{"formula": "(1 1 0) Y2Pd2Cu3 surface", "sg": "C2/m, no. 12", "case": "7.7 Å slab", "xc": "rev-vdW-DF2", "E_vac − E_F [eV]": 3.52}
{"formula": "SrAuIn2Ge", "sg": "I4mm, no. 107", "case": "sodium substituting for strontium, 1/5 substitution", "xc": "N12", "D(E) averaged from about 0.4 eV below to about 0.4 eV above E_F [states/eV per atom]": 0.303}
{"formula": "Sc2Ag2C", "case": "(11-20) slab, about 10 Å thick, orientation given in the ordered crystal's axes, with lutetium in place of the outermost scandium", "xc": "r²SCAN", "E_vac − E_F [eV]": 2.93}
{"formula": "LaVO4", "sg": "I41/a", "case": "(001) surface, 11.9 Å film", "xc": "HSE06", "surface formation energy [J m⁻²]": 0.61}
{"formula": "TaNbRu5Co", "sg": "P4/mmm, no. 123", "case": "neutral antisite niobium on the tantalum sublattice, cell size N_atoms = 32", "xc": "mBEEF", "D(E) averaged from about 0.4 eV below to about 0.4 eV above E_F [states/eV per atom]": 1.050}
{"formula": "L12 TaRh3", "sg": "Pm-3m", "case": "(111) surface, 6.7 Å film", "xc": "PBEsol+DMFT", "calculated band gap E_g [eV]": 0.00}
{"formula": "AgIn3Sb2Te2", "sg": "P-4m2, no. 115", "xc": "LDA", "polycrystalline shear modulus in the Voigt-Reuss-Hill approximation [GPa]": 18.20, "E_VRH [GPa]": 48.39, "elastic constant C11 [GPa]": 75.76, "elastic constant C12 [GPa]": 26.90, "elastic constant C13 [GPa]": 39.52}
{"formula": "(11-20) SrLaCu2As2 surface", "sg": "P-3m1, no. 164", "case": "8.3 Å slab", "xc": "SG4", "E_vac − E_F [eV]": 2.90}
{"formula": "Sr2FeNbO6", "sg": "P2_1/c, no. 14", "xc": "PBEsol+DMFT", "remark": "not the ground state", "largest long-lived d-shell local moment in the paramagnetic state [μB]": 4.676, "largest instantaneous d-shell moment m_inst [μB]": 4.707}
{"formula": "Cu2CdSiSe4", "sg": "Pmn2_1, no. 31", "xc": "MGGAC", "calculated largest gap near E_F [eV]": 1.354, "calculated energy gap between occupied and unoccupied states [eV]": 1.354}
{"formula": "Hf6Sn2Ge", "case": "(10-10) slab, about 13 Å thick, orientation given in the ordered crystal's axes, with lead in place of the outermost tin", "xc": "r²SCAN", "D(E) averaged from about 0.2 eV below to about 0.2 eV above E_F [states/eV per atom]": 0.759}
{"formula": "Pd2S3", "sg": "Pmmn, no. 59", "case": "nanosheet, 2-layer", "xc": "HISS", "calculated direct band gap [eV]": 1.811}
{"formula": "Cu3NiTe2Se2", "sg": "Cmm2, no. 35", "xc": "r²SCAN", "density [g/cm^3]": 6.215, "avg. NN distance r_NN [Å]": 2.400, "a-axis length [Å]": 7.812, "b-axis length [Å]": 8.045, "length of lattice vector c [Å]": 5.632, "mean separation ⟨d⟩ between tellurium and its 4 closest neighbors [Å]": 2.545}
{"formula": "Lu2BiO2", "sg": "I4/mmm, no. 139", "xc": "r²SCAN", "mean atomic volume [Å³ per atom]": 19.0}
{"formula": "(0 1 0) MgF2 surface", "sg": "Pbcn, no. 60", "case": "5.6 Å slab", "xc": "sX-LDA", "ionization energy [eV]": 11.04}
{"formula": "WReSe4", "sg": "Pmmn, no. 59", "xc": "rVV10", "remark": "without LO-TO splitting", "ω_max(Γ) [cm-1]": 262}
{"formula": "Au14ZnIn", "sg": "P4/mmm", "case": "neutral H interstitial, 32-atom cell, from the pure elements", "xc": "r²SCAN", "E_form [eV]": 0.85}
{"formula": "SrMnP", "sg": "P4/nmm, no. 129", "case": "neutral strontium vacancy, vs. pure elements, 24 atoms/cell", "xc": "MACE-MPA-0 (machine-learned potential)", "E_form [eV]": 1.95}
{"formula": "ZrMoN2", "sg": "P-6m2, no. 187", "case": "phosphorus substituting for nitrogen (next to 3 Mo and 2 Zr), 1/16 substitution", "xc": "PBEsol", "D(E) averaged from about 0.4 eV below to about 0.4 eV above E_F [states/eV per atom]": 0.453}
{"formula": "Ba2Lu2O5", "sg": "P4/mmm, no. 123", "case": "zirconium substituting for lutetium, 1/8 substitution", "xc": "HSE06", "a-axis length [Å]": 4.295, "length of lattice vector c [Å]": 8.385, "average of the 5 shortest interatomic distances from the doping site [Å]": 2.079, "per-atom volume change ΔV/V_0 [%]": -0.414}
{"formula": "GaAlNP", "sg": "Cm, no. 8", "case": "antimony substituting for phosphorus (site 2 of 3), 1/9 substitution", "xc": "SOGGA11", "calculated energy gap between occupied and unoccupied states [eV]": 0.000}
{"formula": "La3Ir2", "sg": "R-3", "case": "Hf substituting for La (14-fold site), 1 in 18", "xc": "optB88-vdW", "remark": "doubtful: it includes the strain energy of another functional's geometry", "energy of substitution [eV]": 0.09}
{"formula": "SrMgNiGa", "sg": "R3m, no. 160", "case": "barium substituting for strontium, 1/8 substitution", "xc": "r²SCAN", "a-axis length [Å]": 4.282, "length of lattice vector c [Å]": 17.81, "average of the 11 shortest interatomic distances from the doping site [Å]": 3.509, "per-atom volume change ΔV/V_0 [%]": 1.261}
{"formula": "(10-10) Nb2V3Fe surface", "sg": "P6_3/mmc, no. 194", "case": "4.3 Å slab", "xc": "PBEsol", "calculated band gap E_g [eV]": 0.00}
{"formula": "Pd4CuAl3", "sg": "P4/mmm", "case": "(110) surface, 8.6 Å film", "xc": "PBEsol", "surface formation energy [J m⁻²]": 1.48}
{"formula": "LaCu2Ag2Si2", "sg": "P2/m, no. 10", "xc": "r²SCAN", "a-axis length [Å]": 4.160, "b-axis length [Å]": 4.362, "length of lattice vector c [Å]": 7.002, "density [g/cm^3]": 7.366, "avg. NN distance r_NN [Å]": 2.568, "mean separation ⟨d⟩ between silver and its 2 closest neighbors [Å]": 2.511}
{"formula": "Sc2PbHfO6", "sg": "R3, no. 146", "case": "magnesium substituting for scandium (site 2 of 2), 1/8 substitution", "xc": "TM", "net μ_spin per cell [μB]": 1, "largest single-site spin moment (m_max) [μB]": 0.211}
{"formula": "(1 1 0) Sc4PtIn3 surface", "sg": "P4/mmm, no. 123", "case": "6.8 Å slab", "xc": "PBEsol", "remark": "doubtful", "D(E) averaged from about 0.2 eV below to about 0.2 eV above E_F [states/eV per atom]": 0.879}
{"formula": "tetragonal In2S3", "case": "selenium substituting for sulfur (site 1 of 3), 1/24 substitution", "xc": "r²SCAN", "a-axis length [Å]": 7.697, "length of lattice vector c [Å]": 32.71, "average of the 4 shortest interatomic distances from the doping site [Å]": 2.707, "per-atom volume change ΔV/V_0 [%]": 0.708}
{"formula": "ScFe2Pt9", "sg": "P4/mmm", "case": "Co substituting for Pt (site 4 of 4), 11.1% Co", "xc": "HSE06", "remark": "not the ground state", "D(E) averaged from about 0.4 eV below to about 0.4 eV above E_F [states/eV per atom]": 0.299, "spin polarization P close to the Fermi level [%]": -11.36, "net μ_spin per cell [μB]": 12.42, "largest single-site spin moment (m_max) [μB]": 3.873}
{"formula": "ScRhCuSi2", "sg": "I-4m2, no. 119", "xc": "PET-OMAD-S (machine-learned potential)", "remark": "without LO-TO splitting", "ω_max(Γ) [cm-1]": 499}
{"formula": "Ca2LaFeO6", "sg": "R-3, no. 148", "case": "neutral antisite calcium on the lanthanum sublattice, cell size N_atoms = 40", "xc": "r²SCAN+rVV10", "remark": "not the ground state", "net μ_spin per cell [μB]": 13, "largest single-site spin moment (m_max) [μB]": 2.525}